Calculated properties

ZrO2 (zirconia) (Pca21), polar o-phase (b < c < a setting), (001)[010] shear, remaining stresses relaxed
functional: r²SCAN
true shear stress (at 9.6% shear strain): 7.40 GPa

amorphous ZrSiO4, one H2O molecule, at one cell's bottleneck, in a ring of 1 Zr, 6 Si and 7 O atoms, centred 1.88 Å from the nearest atom of the undisturbed glass, closest contact H to O 1.92 Å
functional: r²SCAN+rVV10
remark: not checked against measurements; a learned potential made the glass; for the intact gas, which may also react with the glass; a lower path may be missing
barrier to permeation (highest point of the easiest path through the glass, relative to the free gas): 0.49 eV
barrier to diffusion (highest point of the easiest path through the glass, relative to the lowest site): 1.61 eV
zero-point correction to the barrier to permeation: 0.13 eV

Os (osmium) (P63/mmc), substitutional In dopant (In_Os)
functional: optB86b-vdW on r²SCAN geometries
remark: not checked against measurements
solution energy (against bulk In): 2.13 eV

InGaZnO4 (IGZO) (P2/m), Co atom occupying a Ga lattice site (Co_Ga), Ga and Zn ordered in rows, charge -1, spin 3/2, about Cs symmetry, nucleus: O with 1 Co at 2.02 Å and 3 In at 2.16 to 2.19 Å, 2.02 Å from the atom with the most spin
functional: PBEsol on HSE06 geometries
isotropic ¹⁷O hyperfine coupling a: -15.7 MHz
axial ¹⁷O hyperfine coupling b (A∥ = a + 2b): -2.47 MHz
quadrupole coupling eQVzz/h of ¹⁷O: 0.29 MHz
net spin on the atom (in its Voronoi cell): 0.070 electrons

In-Ga-Zn oxide (amorphous, 3:2:1 metal atomic ratio), O atom (bonded to 3 In and 1 Zn; 3.37 Å from the defect) at an O vacancy holding one H (charge +1; as H on metal; the missing O was bonded to 1 In, 1 Ga and 2 Zn; nearest metals Ga at 1.9 Å, Zn at 2.3 Å, In at 2.5 Å, Zn at 2.6 Å and Ga at 3.2 Å)
functional: HSE06 on r²SCAN geometries
remark: such values missed their lab check; a learned potential made the glass; includes a lasting rearrangement of the glass
quadrupole coupling C_Q of ¹⁷O: -2.57 MHz

TiI4 adsorbed on the Al-terminated Al3Ti(110) surface pre-covered by 17.9 Ti nm⁻², lateral cell area: 1.4 nm²
functional: rev-vdW-DF2
remark: the program warned about an electronic state; it may split as it lands
work function change on adsorption: 0.13 eV
highest harmonic wavenumber of the adsorbate: 186 cm-1

F-43m GaSb containing 2.7×10²⁰ cm⁻³ of Si_Sb defects (1.56% of Sb sites), ordered neutral dopants, r2SCAN+rVV10 lattice parameters of the pristine host, spin-orbit coupling neglected
functional: LAK on r²SCAN geometries
remark: not checked against measurements
Fermi level below the valence band edge: 0.162 eV
Fermi level below the conduction band edge: 0.918 eV

unmodified niobium (110), ordered monolayer of the thiol C18H38S (R-SH → RS* + ½ H2, R = octadecyl), surface density 3.72 molecules per nm², 2 in each cell
functional: rev-vdW-DF2
number of gauche bonds in the tails: 0 per cell
mean number of bonds to the surface: 4 per molecule
mean bond length from the molecule's S to the surface's Nb: 2.60 Å

4H-silicon carbide, interstitial Mo atom (Mo_i), 4H polytype, charge +3, spin 3/2, about C3v symmetry, nucleus: Si with 4 C at 1.87 to 1.88 Å, 3.97 Å from the atom with the most spin, mean of 3 alike
functional: PBEsol on HSE06 geometries
remark: the ground state is unsure
net spin on the atom (in its Voronoi cell): 0.014 electrons

adsorbed SiH4 on the Si-terminated (110) surface of Mo3Si at a preadsorbed Si coverage of 17.7 atoms nm⁻², lateral cell area: 1.35 nm²
functional: rev-vdW-DF2
remark: the search may have missed a lower arrangement of the layer
net Bader charge on the adsorbate: -0.03 e
work function change on adsorption: -0.04 eV
highest harmonic wavenumber of the adsorbate: 2169 cm-1

the aqueous cleavage of the Si-Si bond of SiF3-SiH2CH3 (a cluster model of carbon-doped silicon) by HF, 3 further explicit waters, etchant at 1 mol/L, associative path
functional: ωB97M-V/SMD//B3LYP-D4
remark: this method missed its lab check; the change with temperature is unreliable
Gibbs energy barrier at 80 °C (largest rise from the reactants or any minimum reached first): 137.4 kJ/mol
log10 of the Eyring rate per bond in s⁻¹ (80 °C, 1 mol/L of etchant): -7.5

gas-phase protonolysis TS for SiI2(OCH3)2 + HI → SiI3OCH3 + CH3OH, singlet-state reaction
functional: ωB97X-D3(BJ)
Si-O distance (breaking bond): 1.77 Å
Si-O Mayer bond order (breaking bond): 0.85
H-I distance (breaking bond): 2.11 Å
H-I Mayer bond order (breaking bond): 0.35
Si-I distance (forming bond): 3.05 Å
Si-I Mayer bond order (forming bond): 0.44

TaCl5 on the fluorinated β-Ga2O3(010) surface carrying 2.9 terminal and 8.7 bridging F atoms per nm², non-dissociative adsorption, θ = 0.73 nm⁻²
functional: rev-vdW-DF2//r²SCAN+rVV10
remark: not checked against measurements; the surface is metastable, as it has a lower form
adsorption energy (negative if bound): -1.69 eV

a-Al2O3 with OH coverage of 7.2 nm⁻², N atom (in C12H31MoN4; bonded to 2 C and Mo; accepting an H bond from O) of reacted Mo(NtBu)2(NMe2)2 (turned into C12H31MoN4 (with H from the slab, on O)), at a coverage of 0.45/nm²
functional: r²SCAN ΔSCF on r²SCAN+rVV10 geometries
remark: its lab check passed, but had no case like this; one small patch, and a learned potential made the glass; the surface is metastable, as it has a lower form; other products may be lower
core-level N 1s binding energy (from the vacuum level of the adsorbate-free surface, calibrated to one measured line): 403.38 eV

In-Ga-Zn oxide (amorphous, 1:2:1 metal atomic ratio), O atom (bonded to 2 Ga and 1 Zn; 3.01 Å from the defect) at an O vacancy (charge 0; the missing O was bonded to 2 In, 1 Ga and 1 Zn; nearest metals Zn at 1.7 Å, In at 2.1 Å, In at 2.1 Å, Ga at 2.5 Å and In at 3.3 Å)
functional: r²SCAN
remark: such values missed their lab check; a learned potential made the glass
quadrupole coupling C_Q of ¹⁷O: 6.07 MHz
field-gradient asymmetry η: 0.51

amorphous SiO_x network with stoichiometry x = 1.75 (represented by Si40O70), reaction Si-Si + NH3 → Si-NH2 + H-Si of one molecule with one Si-Si bond, arithmetic mean across 3 typical bonds
functional: PBE0-D3(BJ) on r²SCAN+rVV10 geometries
remark: the same calculation in r2SCAN+rVV10 missed its lab check on reaction energies; the glass is a bond-switching model; many such bonds gave no path
reaction energy (from the free gas and the empty glass, negative if favourable): 0.27 eV

o-hafnium oxide (Pca21), N–Si defect pair (N_O–Si_Hf), 0 charge state, spin-1/2, at the O site with 3 Hf neighbors at an average distance of 2.10 Å, near-C1 symmetry
functional: PBEsol on HSE06 geometries
remark: this charge is never the stable one; the electron may be partly the host's own
net spin on all the Hf atoms: 0.00 electrons
net spin on all the N atoms: 0.77 electrons
net spin on all the O atoms: 0.24 electrons
net spin on all the Si atoms: -0.01 electrons

amorphous In-Ga-Zn oxide (In:Ga:Zn = 2:3:1), O atom (bonded to 1 In, 2 Ga and 1 Zn; to 1 In and 2 Ga without the defect; 3.69 Å from the defect) at interstitial H (charge -1; as a hydroxyl; nearest metals Ga at 2.5 Å, In at 2.7 Å, In at 2.8 Å, In at 3.0 Å and Ga at 3.0 Å)
functional: r²SCAN
remark: such values missed their lab check; a learned potential made the glass; it may ionize in a larger cell; metals trap two of the electrons, and in HSE06 such forms are almost never as stable as charge +1
quadrupole coupling C_Q of ¹⁷O: 2.09 MHz
field-gradient asymmetry η: 0.66

reaction Ti(N(CH3)2)2Cl2* → Ti(N(CH3)2)Cl2* + N(CH3)2* on Si/Ti-terminated C54-TiSi2(131) (axes a < b < c)
functional: optB88-vdW//rev-vdW-DF2
remark: the same calculation in rev-vdW-DF2 missed its lab check; it probably has a faster way to split
activation barrier from the adsorbed reactant: 0.45 eV
energy of the transition state relative to the gas-phase reactant: -2.88 eV

near-interface Ge dangling bond with two Si and one Ge back-bonds at SiO2 on strain-relaxed Si0.25Ge0.75(001), 0.9 Å into the Si0.25Ge0.75 from interface 1, total charge 0, reaction: Ge• + H2O → Ge-OH + H
functional: r²SCAN
remark: one path at one site in one model; the released atom ends up bonded, not free; not checked against measurements
energy of the initial state relative to the neutral dangling bond alone and H2O in the gas: -0.20 eV
energy of the transition state relative to the neutral dangling bond alone and H2O in the gas: 0.79 eV

amorphous Ga-Zn-O with Ga:Zn = 1:1, O atom (bonded to 1 Ga and 2 Zn; 3.68 Å from the defect) at interstitial H (charge -1; as a hydroxyl; nearest metals Zn at 2.4 Å, Zn at 2.4 Å, Zn at 2.5 Å, Zn at 2.6 Å and Ga at 2.7 Å)
functional: HSE06 on r²SCAN geometries
remark: such values missed their lab check; a learned potential made the glass; metals trap two of the electrons; includes a lasting rearrangement of the glass
quadrupole coupling C_Q of ¹⁷O: 4.24 MHz

Mo(110) (clean), band of the C-H stretch of CH3 bonded to two Mo and Pt (the 3rd highest in wavenumber of 3 such; one mode per cell) at the reacting site after the step Pt(MeCp)Me3 → Pt(MeCp)Me2* + Me*, A_cell = 1.1 nm²
functional: r²SCAN+rVV10
remark: not checked against measurements; other bonds also changed, which the equation doesn't show; the product may have lower forms
infrared intensity (per cell, field normal to the surface): 1.1 km/mol

diamond-cubic Ge (Fd-3m), P on Ge's site next to Sb on Ge's site, at the measured lattice, charge 0, C3v symmetry
functional: GGA-PBEsol
mean distance from P to 3 Ge neighbours (for the defect's P, 64-site cell, one k-point): 2.356 Å

one Re atom on a free-standing trigonal-prismatic (1H) WS2 monolayer missing two adjacent S atoms from its upper face
functional: r²SCAN+rVV10
remark: this method missed its lab check
binding energy (at its deepest site, against the free atom, positive if bound): 4.86 eV
energy relative to the free atom (at the transition state for passing through): -1.18 eV
energy relative to bulk Re (at its deepest site): 3.10 eV
energy relative to bulk Re (at the transition state for passing through): 6.79 eV
energy relative to an adatom on the pristine sheet (at its deepest site): -3.71 eV
energy relative to an adatom on the pristine sheet (at the transition state for passing through): -0.03 eV

thermal ALD of Ni on Ni(111) from Ni(EtCp)2, then NH3, then H2, doses: 10 Pa for 2 s then 100 Pa for 10 s then 100 Pa for 10 s, with 5 s purges
functional: a mean-field microkinetic model on r²SCAN+rVV10//rev-vdW-DF2 (worse than guessing on published processes)
remark: this model missed its lab check; the model has no sink for the precursor's carbon, so any that stays limits growth; no growth of Ni; that may be false, as this functional puts deposition too far uphill
net Ni growth per cycle (100 °C): 0.00 atoms/nm²
net Ni growth per cycle (200 °C): 0.00 atoms/nm²
net Ni growth per cycle (300 °C): 0.00 atoms/nm²

amorphous In-Ga-O with In:Ga = 1:2, O atom (neighbours Ga at 1.82 Å (which has 4 O), In at 2.21 Å (7 O), In at 2.22 Å (5 O); 2.97 Å from the defect) at an O vacancy (charge 0; the missing O was bonded to 1 In and 2 Ga; nearest metals In at 1.7 Å, Ga at 1.8 Å, Ga at 2.8 Å, Ga at 3.1 Å and In at 3.3 Å), spectrum broadened by 1 eV, photon energies calibrated using the experimental ZnO peak
functional: LAK with a full core hole on r²SCAN geometries
remark: not checked against measurements; a learned potential made the glass; includes a lasting rearrangement of the glass
peak cross-section of the O K-edge absorption (1st of 6 peaks): 1.00 Mb
peak cross-section of the O K-edge absorption (2nd of 6 peaks): 0.78 Mb
peak cross-section of the O K-edge absorption (3rd of 6 peaks): 0.64 Mb
peak cross-section of the O K-edge absorption (4th of 6 peaks): 0.72 Mb
peak cross-section of the O K-edge absorption (5th of 6 peaks): 0.36 Mb
peak cross-section of the O K-edge absorption (6th of 6 peaks): 0.38 Mb

bulk AlN (P63mc) in which phosphorus occupies 2.78% of the nitrogen positions (impurity density 1.3×10²¹ cm⁻³), without spin-orbit coupling, periodic arrangement of neutral dopant atoms, undoped bulk r2SCAN cell dimensions
functional: LAK on r²SCAN geometries
remark: not checked against measurements
band velocity relative to the undoped band's (corrected for the array's band folding, conduction band, at the level that one electron per dopant would reach): 0.96
spectral weight kept by the unfolded band (conduction band, at the level that one electron per dopant would reach): 81 %
share of the band on P (conduction band, at the level that one electron per dopant would reach): 2.2 %
share of the band on the replaced atom before doping (conduction band, at the level that one electron per dopant would reach): 0.9 %

magnesium aluminate spinel, interstitial W atom (W_i)
functional: r²SCAN
distance from the W atom to its nearest neighbour, O (charge +4): 1.95 Å
distance from the W atom to its nearest neighbour, O (charge +3): 2.06 Å
distance from the W atom to its nearest neighbour, O (charge +2): 2.12 Å
distance from the W atom to its nearest neighbour, O (charge +1): 1.85 Å
distance from the W atom to its nearest neighbour, O (charge 0): 1.83 Å
distance from the W atom to its nearest neighbour, O (charge -1): 1.90 Å

aqueous oxidation of the Si-B bond of SiH2(OH)-BH3⁻ (a cluster model of boron-doped silicon) by H2O2 with HF, 3 additional explicit water molecules, 1 M preassociated etchant, single-step oxidation
functional: PBE0-D3(BJ)/SMD//B3LYP-D4
remark: this method missed its lab check; the change with temperature is unreliable; another of the molecules may react from a side branch more easily; B3LYP-D4 and ωB97M-V disagree, so the saddle may be misplaced
log10 of the Eyring rate per bond in s⁻¹ (80 °C, 1 mol/L of preassociated etchant): -4.7

hydroxylated wurtzite ZnO(10-10) slab with surface densities of 3.0 terminal OH, 3.0 bridging OH and 3.0 H2O per nm², C atom (in C2H3O2; bonded to 3 H and C) of reacted acetic acid (split into C2H3O2 (on Zn) and H (on O)), at a coverage of 0.75/nm²
functional: PBEsol ΔSCF on r²SCAN+rVV10 geometries
remark: not checked against measurements; other products may be lower
core-level C 1s binding-energy shift (relative to C bonded to 3 H and C in gaseous AcOH): -1.49 eV

reaction Hf(CH3O)(MeCp)2(CH3)(NH3)* → Hf(CH3O)(MeCp)2(NH3)* + CH3* on Hf/N-terminated HfN(100)
functional: harmonic transition-state theory on rev-vdW-DF2
remark: this method missed its lab check on barriers
log10 of the forward rate constant in s⁻¹ (200 °C): -0.7
log10 of the forward rate constant in s⁻¹ (300 °C): 1.7
log10 of the forward rate constant in s⁻¹ (400 °C): 3.3
log10 of the backward rate constant in s⁻¹ (300 °C, per site at unit coverages): 4.1

Si on Sn's site in free-standing monolayer SnS (puckered)
functional: r²SCAN+rVV10
remark: the same atoms are lower as another defect; an unsure charge correction; such values missed their lab check
transition level above valence band (0/-2): 2.09 eV
transition level below conduction band (0/-2): -0.22 eV
transition level relative to the vacuum level (0/-2): -2.86 eV